Task: estimate the r2SCAN+U result for MgO (Pm-3n) (no spin).
Answer: formation energy from the elements -2.85 eV atom⁻¹
As measured, MgO (phase not stated) has a formation enthalpy of -601.7 kJ/mol (298 K, macrocrystalline).

Task: estimate the DFT (r2SCAN) result for K6Os3Nb3O12(BO3)4 (C2/m).
Answer: formation energy from the elements -2.17 eV atom⁻¹

Task: estimate the r2SCAN+rVV10 result for CsKAg4Te2Se (C2/m).
Answer: formation energy from the elements -0.57 eV atom⁻¹

Q: What does DFT (r2SCAN) give for Rb3Fe2GaO6 (#4)?
A: The formation energy from the elements is -1.86 eV atom⁻¹.